orthorhombic HfTi<sub>2</sub>PtAu<sub>2</sub>Al<sub>3</sub> (Amm2, orthorhombic) / HSE06 / formation enthalpy -0.75 eV per atom
tetragonal Pb<sub>2</sub>Fe<sub>2</sub>OS<sub>2</sub>F<sub>2</sub> (I4/mmm, tetragonal), biaxially strained by -2% in the (001) plane / PBEsol / total magnetic moment per atom 0.76 Bohr magnetons per atom
cubic MgRhCuSn (F-43m, cubic) / HSE06 / calculated bandgap energy 0.00 eV
tetragonal ordered Sr<sub>1.5</sub>Ca<sub>0.5</sub>Li (P4/mmm, tetragonal), lattice fixed to that of Sr<sub>3</sub>CaZn<sub>2</sub> / HSE06 / density of states within about 0.2 eV of the Fermi energy 0.864 states/eV per atom
BaSbSi (P-6m2) / HSE06 (remark: doubtful: it includes the strain energy of another functional's geometry) / formation enthalpy -0.44 eV per atom
trigonal KLaBaF<sub>6</sub> (P3, trigonal) / HSE06 (remark: without LO-TO splitting) / top zone-centre optical mode 380 cm⁻¹
Sc2AsTe (P63/mmc), -3% biaxial strain in the (0001) plane / PET-OMat-S (machine-learned potential) (remark: without LO-TO splitting) / top zone-centre optical mode 257 cm⁻¹
Mg4Pd6SbAs (C2/m) / SevenNet-l3i5 (machine-learned potential) / Debye temperature from elastic wave velocities 187.5 K
hexagonal Mg<sub>6</sub>SeS<sub>5</sub> (P-62m, hexagonal) / LDA / mean high-frequency relative permittivity 5.741 / isotropically averaged refractive index n(λ → ∞) 2.396 / linear birefringence (e-ray index minus o-ray index) 0.006
monoclinic ordered HfTe<sub>0.75</sub>Se<sub>0.25</sub> (C2, monoclinic) / PBEsol / transverse wave speed c<sub>T</sub> in a polycrystalline solid 2.276 km s⁻¹ / Debye temperature from elastic wave velocities 270.5 K
Mg2SnSiAs4 (I-4) / r2SCAN+D3(BJ)-ATM / formation enthalpy -0.41 eV per atom
CsCa4P2As (P4/mmm) / HSE06 / calculated bandgap energy 1.29 eV
trigonal MgIr<sub>2</sub>Sn<sub>2</sub> (P-3m1, trigonal), biaxially strained by -1.5% in the (11-20) plane / PBEsol (remark: without LO-TO splitting) / top zone-centre optical mode 318 cm⁻¹
orthorhombic Ga<sub>3</sub>BP<sub>4</sub> (Amm2, orthorhombic) / HSE06 / calculated bandgap energy 1.56 eV
orthorhombic Ag<sub>2</sub>FeVS<sub>4</sub> (Amm2, orthorhombic), lattice fixed to that of Ag<sub>2</sub>FeSnS<sub>4</sub> / PBEsol / maximum zone-centre phonon frequency ω<sub>max</sub> of the modelled cell 363.6 cm⁻¹ / largest on-site spin moment 3.131 Bohr magnetons
defect chalcopyrite manganese selenogallate / mBJ / total magnetic moment per atom 0.71 Bohr magnetons per atom